{"formula": "monoclinic Na3Mn2SbO6", "sg": "C2/m", "case": "neutral Mn-site vacancy, relative to the pure elements, supercell of 48 atoms", "xc": "DFT-r2SCAN", "formation energy [eV]": 2.43}
{"formula": "tetragonal Pt-Pd-Ag compound Pt2Pd9Ag", "sg": "P4/mmm", "case": "neutral antisite Ag on the Pd sublattice (site 4 of 4), relative to the pure elements, supercell of 24 atoms", "xc": "DFT-HSE06", "remark": "doubtful: it includes the strain energy of another functional's geometry", "formation energy [eV]": -0.14}
{"formula": "trigonal Hf5ZrC4N2", "sg": "P3m1", "case": "neutral antisite C on the N sublattice (site 1 of 2), relative to the pure elements, supercell of 48 atoms", "xc": "DFT-HSE06", "remark": "doubtful: it includes the strain energy of another functional's geometry", "formation energy [eV]": 1.60}
{"formula": "orthorhombic NaBa2Ni3O6 (sodium barium nickel oxide)", "sg": "Fmmm", "case": "neutral Ba-site vacancy (10-fold site), relative to the pure elements, supercell of 24 atoms", "xc": "DFT-r2SCAN", "remark": "doubtful", "formation energy [eV]": 7.35}